amorphous In-Zn oxide (In:Zn = 5:1), O atom (bonded to 3 In and 1 Zn; 2.11 Å from the defect) at interstitial H (charge +1; as a hydroxyl; nearest metals Zn at 2.3 Å, Zn at 2.3 Å, In at 2.5 Å, In at 2.6 Å and In at 2.7 Å) by HSE06 on r²SCAN geometries (remark: such values missed their lab check; a learned potential made the glass) → ¹⁷O quadrupole coupling constant (C_Q) 2.05 MHz
amorphous In-Ga-O with In:Ga = 1:2, O atom (bonded to 2 In and 2 Ga; 2.80 Å from the defect) at an O vacancy holding one H (charge +1; as H on metal; the missing O was bonded to 2 Ga; nearest metals Ga at 1.8 Å, Ga at 2.0 Å, Ga at 2.7 Å, In at 3.3 Å and In at 3.6 Å) by DFT (r2SCAN) (remark: such values missed their lab check; a learned potential made the glass) → ¹⁷O quadrupole coupling constant (C_Q) -3.26 MHz, EFG tensor asymmetry 0.64
amorphous Ga-Zn-O with Ga:Zn = 1:2, O atom (bonded to 1 Ga and 2 Zn; 3.95 Å from the defect) at interstitial H (charge +1; as a hydroxyl; nearest metals Zn at 2.2 Å, Ga at 2.5 Å, Zn at 2.5 Å, Zn at 2.9 Å and Ga at 3.0 Å) by HSE06 on r²SCAN geometries (remark: such values missed their lab check; a learned potential made the glass) → ¹⁷O quadrupole coupling constant (C_Q) 5.71 MHz
amorphous In-Ga-O with In:Ga = 1:5, O atom (bonded to 1 In and 2 Ga; 2.80 Å from the defect) at interstitial H (charge -1; as a hydroxyl; nearest metals Ga at 2.2 Å, Ga at 2.3 Å, Ga at 2.3 Å, Ga at 2.6 Å and Ga at 2.7 Å) by LAK on r²SCAN geometries (remark: such values missed their lab check; a learned potential made the glass; metals trap two of the electrons, and in HSE06 such forms are almost never as stable as charge +1; includes a lasting rearrangement of the glass) → ¹⁷O quadrupole coupling constant (C_Q) 3.13 MHz
amorphous oxide with a metal composition of In:Ga:Zn = 3:1:1, O atom (bonded to 2 In and 2 Ga at 1.89 to 2.44 Å), defect-free, melt-quenched sample 8 by LAK on r²SCAN geometries (remark: such values missed their lab check; a learned potential made the glass) → ¹⁷O quadrupole coupling constant (C_Q) -3.16 MHz
amorphous In-Zn-O with In:Zn = 1:2, O atom (of a hydroxyl; neighbours In at 2.17 Å (which has 6 O), In at 2.18 Å (6 O), Zn at 2.19 Å (4 O); H at 0.970 Å; 0.97 Å from the defect) at an O vacancy holding two H (charge +2; as one H on metal and a hydroxyl; the missing O was bonded to 1 In and 3 Zn; nearest metals Zn at 1.7 Å, In at 1.9 Å, Zn at 2.2 Å, Zn at 2.7 Å and In at 3.3 Å) by HSE06 on r²SCAN geometries (remark: such values missed their lab check; a learned potential made the glass) → ¹⁷O quadrupole coupling constant (C_Q) -5.78 MHz, EFG tensor asymmetry 0.46
amorphous oxide with a metal composition of In:Ga:Zn = 1:1:4, O atom (bonded to 2 In and 2 Zn at 1.96 to 2.19 Å), defect-free, melt-quenched sample 5 by LAK on r²SCAN geometries (remark: such values missed their lab check; a learned potential made the glass) → ¹⁷O quadrupole coupling constant (C_Q) -1.64 MHz
amorphous oxide with a metal composition of In:Ga:Zn = 1:4:1, O atom (bonded to 2 Ga and 1 Zn; 3.60 Å from the defect) at interstitial H (charge -1; as a hydroxyl; nearest metals Ga at 2.4 Å, In at 2.7 Å, Ga at 3.0 Å, Ga at 3.3 Å and Ga at 3.4 Å) by DFT (r2SCAN) (remark: such values missed their lab check; a learned potential made the glass; metals trap two of the electrons, and in HSE06 such forms are almost never as stable as charge +1; includes a lasting rearrangement of the glass) → ¹⁷O quadrupole coupling constant (C_Q) 3.25 MHz, EFG tensor asymmetry 0.50
amorphous In-Ga-Zn oxide (In:Ga:Zn = 2:1:2), O atom (bonded to 1 In, 1 Ga and 1 Zn; 3.77 Å from the defect) at interstitial H (charge -1; as a hydroxyl; nearest metals Ga at 2.3 Å, Zn at 2.4 Å, In at 2.9 Å, Zn at 3.1 Å and In at 3.3 Å) by DFT (r2SCAN) (remark: such values missed their lab check; a learned potential made the glass; the structure isn't a minimum in HSE06; metals trap two of the electrons, and in HSE06 such forms are almost never as stable as charge +1; includes a lasting rearrangement of the glass) → ¹⁷O quadrupole coupling constant (C_Q) 5.27 MHz, EFG tensor asymmetry 0.65
amorphous Ga-Zn-O with Ga:Zn = 1:1, O atom (bonded to 2 Ga and 1 Zn at 1.83 to 1.95 Å), defect-free, melt-quenched sample 8 by r²SCAN with semicore states (remark: such values missed their lab check; a learned potential made the glass) → ¹⁷O quadrupole coupling constant (C_Q) 5.65 MHz
amorphous oxide with a metal composition of In:Ga:Zn = 3:2:1, O atom (bonded to 1 In and 2 Ga; 2.62 Å from the defect) at an O vacancy holding two H (charge 0; as two H on metals; the missing O was bonded to 1 In, 1 Ga and 1 Zn; nearest metals Ga at 1.8 Å, Zn at 1.9 Å, In at 2.2 Å, Ga at 3.2 Å and Ga at 3.5 Å) by HSE06 on r²SCAN geometries (remark: such values missed their lab check; a learned potential made the glass) → ¹⁷O quadrupole coupling constant (C_Q) 6.15 MHz
amorphous In-Ga-Zn oxide (In:Ga:Zn = 2:3:1), O atom (bonded to 1 In, 2 Ga and 1 Zn; 2.76 Å from the defect) at an O vacancy holding two H (charge +2; as one H on metal and a hydroxyl; the missing O was bonded to 2 In and 1 Ga; nearest metals Ga at 1.8 Å, In at 2.1 Å, In at 2.5 Å, Ga at 2.9 Å and Zn at 3.1 Å) by DFT (r2SCAN) (remark: such values missed their lab check; a learned potential made the glass) → ¹⁷O quadrupole coupling constant (C_Q) 3.16 MHz, EFG tensor asymmetry 0.39
low-density amorphous structure of InGaZnO4 at 5.24 grams per cubic centimetre, O atom (bonded to 2 In and 1 Ga; 3.05 Å from the defect) at an O vacancy with one H 2.3 Å away (charge +1; as H on metal; the missing O was bonded to 1 In, 1 Ga and 1 Zn; the metals nearest to the vacant site are In at 2.1 Å, Zn at 2.4 Å, Ga at 3.3 Å, In at 3.5 Å and Zn at 3.7 Å) by DFT (r2SCAN) (remark: such values missed their lab check; a learned potential made the glass; includes a lasting rearrangement of the glass) → ¹⁷O quadrupole coupling constant (C_Q) 5.33 MHz, EFG tensor asymmetry 0.36
amorphous In-Zn-O with In:Zn = 2:1, O atom (bonded to 2 In and 2 Zn at 1.96 to 2.27 Å), defect-free, melt-quenched sample 5 by r²SCAN with semicore states (remark: such values missed their lab check; a learned potential made the glass) → ¹⁷O quadrupole coupling constant (C_Q) -1.87 MHz
amorphous Ga-Zn-O with Ga:Zn = 5:1, O atom (bonded to 2 Ga and 1 Zn; 2.69 Å from the defect) at an O vacancy holding one H (charge -1; as H on metal; the missing O was bonded to 3 Ga; nearest metals Ga at 1.6 Å, Ga at 1.7 Å, Ga at 2.2 Å, Ga at 3.2 Å and Ga at 3.3 Å) by HSE06 on r²SCAN geometries (remark: such values missed their lab check; a learned potential made the glass; metals trap two of the electrons) → ¹⁷O quadrupole coupling constant (C_Q) 6.72 MHz
amorphous In-Ga-O with In:Ga = 2:1, O atom (bonded to 2 In and 1 Ga; to 3 In and 1 Ga without the defect; 3.03 Å from the defect) at interstitial H (charge +1; as a hydroxyl; nearest metals Ga at 2.5 Å, In at 2.7 Å, In at 2.8 Å, Ga at 3.1 Å and In at 3.1 Å) by HSE06 on r²SCAN geometries (remark: such values missed their lab check; a learned potential made the glass; includes a lasting rearrangement of the glass) → ¹⁷O quadrupole coupling constant (C_Q) 5.19 MHz